crystal	case	method	remark	greatest force pulling the F back [eV/Å]	rise of the F at the greatest force [Å]	angle of its flight from the normal (as the F comes clear) [degrees]	kinetic energy of its lateral motion (as the F comes clear) [eV]	kinetic energy of the slab (as the F comes clear) [eV]	largest displacement in the slab (as the F comes clear) [Å]
initially bare TiN(100), with N replaced by 3 F at 8.4 per nm²	recoil ejection of F from the surface, T = 0 K, cell area A = 0.71 nm², E_recoil = 7.522 eV, outward and ⊥ surface, outermost F bound to 1 surface Ti, single trajectory	r2SCAN molecular dynamics	the fragment may still share charge with the slab where its flight was stopped	3.36	0.63	19	0.23	0.27	0.36
initially clean Mo(110) surface with F at a coverage of 14.3 × 10¹⁴ cm⁻²	recoil ejection of F from the surface, 0.84 nm² slab at 0 K, outermost F with 2 bonds to substrate Mo, launched at 5.598 eV along the outward normal, single run	r2SCAN molecular dynamics	-	3.31	0.62	2	0.00	0.15	0.13
fluorinated monoclinic HfO₂(1̄11) at a coverage of 18.3 F nm⁻²	recoil ejection of F from the surface, θ = 50° from the outward normal, φ random over open azimuths, highest atom F bound to the surface by 1 F-Hf bond, E_R = 11.14 eV, 1.31 nm² cell, T = 0 K, one trajectory	r2SCAN molecular dynamics	-	3.62	0.34	58	3.17	0.27	0.28
(110) face of silicon with F at a coverage of 0.8 nm⁻² substituting for H in an original termination of one H per outermost atom	recoil ejection of F from the surface, T = 0 K, cell area A = 1.25 nm², E_recoil = 7.016 eV, outward and ⊥ surface, outermost F bound to 1 surface Si, single trajectory	r2SCAN molecular dynamics	-	3.54	0.54	26	0.20	0.31	0.49